First-principles data

* MgZr₂Rh (space group P4mm), at 6 GPa: r²SCAN (remark: doubtful) shortest bond length from Rh to its first coordination sphere 2.727 Å